Calculated properties

first intermediate in the aqueous cleavage of the Ge-Ge bond of Ge(GeH3)(OH)2-GeH3 (a cluster model of germanium) by OH⁻, no further explicit waters, etchant at 1 mol/L, associative path; at this point: adduct
functional: ωB97M-V/SMD//B3LYP-D4
WBI of the Ge–Ge bond to the leaving group: 0.90
IAO-derived charge of the germanium center: 0.97 e
IAO charge q(Ge) of the leaving atom: 0.19 e

the second transition state in the aqueous cleavage of the Ge-Ge bond of Ge(OGeH3)3-GeH3 (a cluster model of germanium under its native oxide) by HF, 3 further explicit waters, etchant at 1 mol/L, associative path; at this point: Ge-Ge breaks
functional: ωB97M-V/SMD//B3LYP-D4
WBI of the Ge–Ge bond to the leaving group: 0.13
IAO-derived charge of the germanium center: 1.75 e
IAO charge q(Ge) of the leaving atom: -0.37 e

second transition structure in the aqueous cleavage of the germanium-germanium bond of Ge(GeH3)(OH)2-GeH3 (a cluster model of germanium) by OH⁻, 2 further explicit waters, etchant at 1 mol/L, associative path; at this point: Ge-Ge breaks
functional: ωB97M-V/SMD//B3LYP-D4
WBI of the Ge–Ge bond to the leaving group: 0.17
IAO-derived charge of the germanium center: 1.29 e
IAO charge q(Ge) of the leaving atom: -0.38 e

first transition state in the aqueous oxidation of the Ge-Ge bond of GeH2(OH)-GeH3 (a cluster model of germanium) by peracetic acid with HF, 3 further explicit waters, etchant at 1 mol/L, its parts already together, multistep oxidation; at this point: Ge-O forms and 2 H transfers
functional: ωB97M-V/SMD//B3LYP-D4
WBI of the Ge–Ge bond to the leaving group: 0.97
IAO-derived charge of the germanium center: 0.63 e
IAO charge q(Ge) of the leaving atom: 0.28 e
Ge-O WBO (bond being formed): 0.30

first intermediate in the aqueous cleavage of the Ge-Ge bond of Ge(GeH3)(OH)2-GeH3 (a cluster model of germanium) by F⁻, 4 further explicit waters, etchant at 1 mol/L, associative path; at this point: adduct
functional: ωB97M-V/SMD//B3LYP-D4
WBI of the Ge–Ge bond to the leaving group: 0.93
IAO-derived charge of the germanium center: 0.95 e
IAO charge q(Ge) of the leaving atom: 0.23 e
Ge-F WBO (newly formed bond): 0.25